With LAK on r²SCAN geometries, we obtain for a Zn atom (bonded to 4 O; 3.09 Å from the defect) at an O vacancy holding one H (charge -1; as H on metal; the missing O was bonded to 1 In and 3 Zn; nearest metals Zn at 1.6 Å, Zn at 1.8 Å, In at 2.0 Å, Zn at 2.2 Å and Zn at 3.1 Å) in amorphous 5:1:6 indium-gallium-zinc oxide (remark: such values missed their lab check; a learned potential made the glass; it may ionize in a larger cell; metals trap two of the electrons, and in HSE06 such forms are almost never as stable as charge +1) a quadrupole coupling C_Q of ⁶⁷Zn of -17.0 MHz.
With r²SCAN, we obtain for a free-standing (0001) slab, 0.44 nm thick, of NbSi₂ (P6₂22) (2-layer slab at 300 K, current in the [112̄0] direction) (remark: not checked against measurements) a ballistic conductance per width (Fermi level shifted by -0.2 eV) of 3.13 G₀/nm, a ballistic conductance per width (Fermi level shifted by -0.1 eV) of 3.42 G₀/nm, a ballistic conductance per width (Fermi level shifted by +0.1 eV) of 3.57 G₀/nm and a ballistic conductance per width (Fermi level shifted by +0.2 eV) of 3.19 G₀/nm.
Calculations on the reaction Zn (adatom) + In (top layer) → Zn (top layer) + In (adatom) (an adatom's exchange into the top layer) on clean (112̄0) surface of InN (lateral cell area of 1.40 nm²) with r²SCAN+rVV10 yield a zero-point correction to the activation barrier of -0.02 eV and a zero-point correction to the reaction energy of 0.00 eV.
Calculations on the gas-phase ion-pair formation e⁻ + CF3OO → CF3⁺ + O2⁻ + e⁻ (parent molecule: trifluoromethylperoxyl radical) with PBE0-D3(BJ)//ωB97X-D3(BJ) (remark: not checked against measurements) yield a thermochemical threshold energy at 0 K of 10.34 eV.
With r²SCAN, we obtain for a Ga atom (neighbours O at 1.79, 1.82 and 1.88 Å; nearest metal Zn at 3.10 Å; 1.86 Å from the defect) with the most spin in its sphere at an O vacancy (charge +1; the missing O was bonded to 1 In, 1 Ga and 2 Zn; nearest metals Ga at 1.9 Å, Zn at 2.0 Å, In at 2.5 Å, Zn at 2.6 Å and Zn at 3.3 Å) in glassy InGaZnO₄ (remark: not checked against measurements; a learned potential made the glass; it may ionize in a larger cell; this method's Ga and In couplings were 30 to 70% too small in two measured radicals; the isotropic part lacks core polarization; this form is never the stable one in HSE06) an isotropic ⁶⁹Ga hyperfine coupling of 1107 MHz, a principal ⁶⁹Ga hyperfine value (smallest in size) of 1057 MHz, a principal ⁶⁹Ga hyperfine value (middle in size) of 1061 MHz and a principal ⁶⁹Ga hyperfine value (largest in size) of 1204 MHz.
Calculations on CH₃COOH(aq) + Si(OH)₂(OSiH₃)₂(aq) → Si(OH)₂(OSiH₃)(OC(O)(CH₃))(aq) + SiH₃(OH)(aq) (in pure water, 1 M undissociated molecules, continuum solvation only) with DLPNO-CCSD(T)/CBS//B3LYP-D4 plus ωB97M-V/SMD solvation (remark: checked against only a few measurements) yield a Gibbs energy of reaction at 25 °C of 29.5 kJ/mol.
Calculations on gaseous PH3 (name: phosphine) with ωB97M-V//ωB97X-D3(BJ) yield a vertical ionization energy of 10.55 eV.
With r²SCAN-D4/SMD//B3LYP-D4 with 12 explicit outer waters, we obtain for [TiOF(OH)₃]2- + HF = [TiOF₂(OH)₂]2- + H₂O (aqueous) (remark: not checked against measurements, and ωB97M-V/SMD's mean absolute error on binding constants is 1.8 log units) a log10 of the equilibrium constant at 25 °C of 7.5.
With rev-vdW-DF2 on r²SCAN+rVV10 geometries, we obtain for single Cu adatom on a free-standing pristine InSe monolayer (remark: the same calculation in r2SCAN+rVV10 missed its lab check) a binding energy (at its deepest site, against the free atom, positive if bound) of 1.82 eV.
Calculations on an In atom (bonded to 6 O; 3.68 Å from the defect) at an O vacancy (charge 0; the missing O was bonded to 3 Ga; nearest metals Ga at 1.6 Å, Ga at 1.8 Å, Ga at 2.4 Å, Zn at 2.7 Å and Ga at 3.5 Å) in amorphous 1:2:1 indium-gallium-zinc oxide with r²SCAN (remark: such values missed their lab check, which had only other elements; a learned potential made the glass) yield a quadrupole coupling C_Q of ¹¹⁵In of 195 MHz and a field-gradient asymmetry η of 0.55.
With PBE0-D3(BJ), we obtain for the gas-phase reaction Zn(C2H5)(dmap) → Zn(C2H5)(CH3) + CH3N(CH3)CH2CHO (dmap: 1-dimethylamino-2-propoxide) a magnitude of the transition state's imaginary frequency of 336 cm-1, a C-C distance in the transition state (breaking bond) of 2.189 Å, a Zn-N distance in the transition state (breaking bond) of 2.217 Å and a Zn-C distance in the transition state (forming bond) of 2.171 Å.
With r²SCAN, we obtain for wurtzite ZnO with Ca on 25% of the cation sites ((0001) film at -3% biaxial strain, one quasi-random Zn36Ca12O48 cell) (remark: not checked against measurements) an electromechanical coupling kt² of 8.2 %.
With r²SCAN, we obtain for a single interstitial Ir atom in a-HfSiO₄ (q = +1 e, averaged over the simulation cells) (remark: a learned potential made the glass) a Bader charge of Ir (at the transition state of migration) of 0.53 e, a net spin moment (at the transition state of migration) of 0 μB, a distance from Ir to its nearest atom (at the transition state of migration) of 2.00 Å and a strain energy of the glass (at the transition state of migration) of 2.17 eV.
With r²SCAN on PBEsol geometries, we obtain for randomly distributed Zr vacancies in ZrSi₂ (Cmcm) (defect-to-lattice-site ratio 11.8:100, corresponding to 35% of the zirconium positions) (remark: many defects may have changed form on relaxing; a cell changed shape, which a film might not allow) a rough share of the projected density of states at the Fermi level (on Zr) of 52 % and a rough share of the projected density of states at the Fermi level (on Si) of 48 %.
Calculations on the band of the torsion of OH bonded to Si (one mode per cell) at the reacting site before the step O-H* + SiH3(NiPr2) → O-SiH3* + HNiPr2 on amorphous SiO2 with 4.1 OH per nm² (1.5 nm² cell) with rev-vdW-DF2 (remark: such values missed their lab check in r2SCAN+rVV10; one small patch, and a learned potential made the glass; less sure, as it couples to atoms that were held) yield a harmonic wavenumber of 546 cm-1.
Calculations on the dissociation of adsorbed SiH₄ into adsorbed SiH₃ and H on Mo(110) with r²SCAN+rVV10//rev-vdW-DF2 (remark: the same calculation in rev-vdW-DF2 missed its lab check; it probably has a faster way to split; no saddle was found on the path) yield an energy of the proposed path's top above the adsorbed reactant of 0.00 eV and an energy of the proposed path's top relative to the gas-phase reactant of -2.78 eV.